SnCd<sub>4</sub>Mg<sub>10</sub>Te<sub>16</sub> (Pma2), Ag interstitial by r2SCAN+rVV10 (remark: may include the filling of a band) => binding energy of one added Ag atom -0.25 eV
BiGaB<sub>2</sub>O<sub>6</sub> (C2) by HSE06 => calculated band gap 5.51 eV
wurtzite magnesium telluride (P6<sub>3</sub>mc), Mg-site Li by r2SCAN, against HSE06's band edges => defect's acceptor level, above the valence-band top 0.77 eV, defect's deepest level, from the nearer band edge 0.77 eV
InZnTlF<sub>6</sub> (Pnma) by r2SCAN => energy of formation -2.56 eV per atom
Li3Mg2FeO6 (C2/m) by r2SCAN+U (remark: the magnetic order is undecided) => net moment 0.25 μB per atom
TiBa<sub>3</sub>O<sub>5</sub> (P4/mmm) by r2SCAN => volume 16.6 Å³ per atom
CaGeAs (P4/nmm) by r2SCAN+rVV10, with faces that a learned potential relaxed and DFT didn't => formation energy of a 5 nm particle, from slabs that a learned potential relaxed and DFT didn't -0.659 eV per atom
Re<sub>5</sub>W<sub>3</sub>Zr<sub>4</sub> (Pm), (10-1)-oriented surface by r2SCAN => surface energy 2.91 J/m²
Mg3CdO4 (Pmn21) by r2SCANh => volume 12.7 Å³ per atom
ZnErTlS<sub>3</sub> (R-3m) by r2SCAN+rVV10 => density 6.34 g/cm³, energy above competing phases 39 meV/atom
Ac3AlTe6 (Cmc21) by r2SCAN => volume 39.6 Å³ per atom
Sr3Pt2 (R-3) by r2SCAN+rVV10 => energy of formation -0.77 eV per atom